DFT results

TaMoN2 [P-6m2] by DFT-PBEsol -> formation energy -0.91 eV/atom
S (sulfur) [P3221] by PET-OMat-S (machine-learned potential) -> lowest optical phonon at the zone centre (negative if imaginary) 25.62 cm⁻¹
HfZrTiO6 [P3m1] by PW91 -> volume 10.5 Å³/atom
InGaTe2H2 [Pmm2] by DFT-PBE -> volume 20.7 Å³/atom